## amorphous mixed oxide of indium, gallium and zinc in the atomic proportions 2:1:1, Ga atom (bonded to 5 O; 3.48 Å from the defect) at interstitial H (charge +1; as a hydroxyl; nearest metals In at 2.6 Å, Ga at 2.6 Å, In at 2.7 Å, Ga at 2.8 Å and In at 2.8 Å)
LAK on r2SCAN geometries results
remark: such values missed their lab check; a learned potential made the glass
⁷¹Ga quadrupolar coupling constant C_Q: -8.0 MHz

## amorphous In-Ga oxide (In:Ga = 2:1), Ga atom (bonded to 5 O at 1.88 to 2.02 Å), defect-free, quenched sample 2
r2SCAN with semicore states results
remark: such values missed their lab check; a learned potential made the glass; the sign means little, as η is near 1
⁷¹Ga quadrupolar coupling constant C_Q: 7.2 MHz

## amorphous In-Ga-Zn oxide (In:Ga:Zn = 10:1:1), Ga atom (bonded to 6 O; 3.65 Å from the defect) at an O vacancy (charge 0; the missing O was bonded to 4 In; nearest metals In at 1.7 Å, In at 2.3 Å, In at 2.6 Å, In at 2.7 Å and Ga at 3.4 Å)
LAK on r2SCAN geometries results
remark: such values missed their lab check; a learned potential made the glass; it may ionize in a larger cell
⁷¹Ga quadrupolar coupling constant C_Q: -10.7 MHz

## low-density non-crystalline InGaZnO₄ (mass density 5.24 g/cm³), Ga atom (bonded to 4 O; 3.20 Å from the defect) at interstitial H (charge -1; as a hydroxyl; nearest metals Ga at 2.6 Å, In at 2.7 Å, In at 2.7 Å, In at 2.9 Å and Zn at 3.0 Å)
LAK on r2SCAN geometries results
remark: such values missed their lab check; a learned potential made the glass; metals trap two of the electrons, and in HSE06 such forms are almost never as stable as charge +1; includes a lasting rearrangement of the glass
⁷¹Ga quadrupolar coupling constant C_Q: -14.5 MHz

## amorphous mixed oxide of indium, gallium and zinc in the atomic proportions 1:1:4, Ga atom (neighbours O at 1.87, 1.92, 1.94, 1.95 and 2.02 Å; nearest metal Zn at 2.99 Å; 2.47 Å from the defect) at interstitial H (charge +1; as a hydroxyl; nearest metals Ga at 2.5 Å, Zn at 2.5 Å, Zn at 2.6 Å, Zn at 2.7 Å and In at 2.8 Å)
HSE06 on r2SCAN geometries results
remark: such values missed their lab check; a learned potential made the glass; the sign means little, as η is near 1
⁷¹Ga quadrupolar coupling constant C_Q: 23.7 MHz
electric field gradient asymmetry parameter: 0.97

## amorphous In-Ga oxide (In:Ga = 1:2), Ga atom (neighbours O at 1.87, 1.88 and 1.92 Å; H at 1.54 Å; nearest metal In at 2.93 Å; 1.54 Å from the defect) at an O vacancy holding two H (charge 0; as two H on metals; the missing O was bonded to 1 In and 2 Ga; nearest metals Ga at 1.9 Å, In at 2.4 Å, In at 3.1 Å, Ga at 3.3 Å and Ga at 3.4 Å)
r2SCAN results
remark: such values missed their lab check; a learned potential made the glass; includes a lasting rearrangement of the glass
⁷¹Ga quadrupolar coupling constant C_Q: -33.4 MHz
electric field gradient asymmetry parameter: 0.47

## Ga-Zn-O in the amorphous phase (Ga:Zn at. ratio 1:5), Ga atom (bonded to 4 O at 1.81 to 1.86 Å), defect-free, quenched sample 2
r2SCAN results
remark: such values missed their lab check; a learned potential made the glass
⁷¹Ga quadrupolar coupling constant C_Q: -12.2 MHz
electric field gradient asymmetry parameter: 0.35

## In-Ga-O in the amorphous phase (In:Ga at. ratio 1:5), Ga atom (bonded to 5 O; 3.85 Å from the defect) at an O vacancy holding one H (charge -1; as H on metal; the missing O was bonded to 1 In and 3 Ga; nearest metals Ga at 1.5 Å, Ga at 2.1 Å, Ga at 2.1 Å, In at 2.3 Å and In at 3.5 Å)
LAK on r2SCAN geometries results
remark: such values missed their lab check; a learned potential made the glass; metals trap two of the electrons, and in HSE06 such forms are almost never as stable as charge +1; the sign means little, as η is near 1
⁷¹Ga quadrupolar coupling constant C_Q: -12.7 MHz

## amorphous mixed oxide of indium, gallium and zinc in the atomic proportions 1:3:2, Ga atom (bonded to 4 O at 1.81 to 1.93 Å), defect-free, quenched sample 4
LAK on r2SCAN geometries results
remark: such values missed their lab check; a learned potential made the glass; the sign means little, as η is near 1
⁷¹Ga quadrupolar coupling constant C_Q: 16.7 MHz

## Ga-Zn-O in the amorphous phase (Ga:Zn at. ratio 5:1), Ga atom (bonded to 5 O; 2.50 Å from the defect) at an O vacancy holding two H (charge +2; as one H on metal and a hydroxyl; the missing O was bonded to 3 Ga; nearest metals Ga at 1.8 Å, Ga at 1.9 Å, Ga at 2.2 Å, Ga at 3.4 Å and Ga at 3.7 Å)
HSE06 on r2SCAN geometries results
remark: such values missed their lab check; a learned potential made the glass
⁷¹Ga quadrupolar coupling constant C_Q: -21.1 MHz

## In-Ga-O in the amorphous phase (In:Ga at. ratio 1:1), Ga atom (bonded to 5 O at 1.86 to 2.00 Å), defect-free, quenched sample 2
LAK on r2SCAN geometries results
remark: such values missed their lab check; a learned potential made the glass
⁷¹Ga quadrupolar coupling constant C_Q: 19.4 MHz

## amorphous mixed oxide of indium, gallium and zinc in the atomic proportions 1:4:1, Ga atom (bonded to 5 O; to 6 O without the defect; 2.17 Å from the defect) at an O vacancy holding one H (charge +1; as H on metal; the missing O was bonded to 3 Ga; nearest metals Ga at 1.8 Å, Ga at 2.0 Å, Ga at 2.2 Å, Ga at 3.1 Å and Zn at 3.1 Å)
HSE06 on r2SCAN geometries results
remark: such values missed their lab check; a learned potential made the glass
⁷¹Ga quadrupolar coupling constant C_Q: -21.8 MHz

## amorphous Ga₂O₃, Ga atom (neighbours O at 1.87, 1.88, 1.92, 1.94 and 2.22 Å; nearest metal Ga at 2.81 Å; 2.31 Å from the defect) at an O vacancy (charge +2; the missing O was bonded to 3 Ga; nearest metals Ga at 2.2 Å, Ga at 2.3 Å, Ga at 2.7 Å, Ga at 3.3 Å and Ga at 3.8 Å)
HSE06 on r2SCAN geometries results
remark: such values missed their lab check; a learned potential made the glass
⁷¹Ga quadrupolar coupling constant C_Q: 27.6 MHz
electric field gradient asymmetry parameter: 0.35

## amorphous mixed oxide of indium, gallium and zinc in the atomic proportions 1:2:1, Ga atom (bonded to 4 O at 1.82 to 1.89 Å) (the higher in coupling of 2 such), defect-free, quenched sample 2
r2SCAN with semicore states results
remark: such values missed their lab check; a learned potential made the glass
⁷¹Ga quadrupolar coupling constant C_Q: 21.9 MHz

## amorphous mixed oxide of indium, gallium and zinc in the atomic proportions 1:3:6, Ga atom (bonded to 4 O; 3.59 Å from the defect) at an O vacancy holding one H (charge +1; as H on metal; the missing O was bonded to 1 Ga and 3 Zn; nearest metals Ga at 1.7 Å, Zn at 2.1 Å, Zn at 2.4 Å, Zn at 2.8 Å and Zn at 3.3 Å)
LAK on r2SCAN geometries results
remark: such values missed their lab check; a learned potential made the glass
⁷¹Ga quadrupolar coupling constant C_Q: -14.4 MHz

## amorphous In-Ga-Zn oxide (In:Ga:Zn = 4:2:3), Ga atom (bonded to 4 O at 1.83 to 1.92 Å), defect-free, quenched sample 6
HSE06 on r2SCAN geometries results
remark: such values missed their lab check; a learned potential made the glass
⁷¹Ga quadrupolar coupling constant C_Q: 21.3 MHz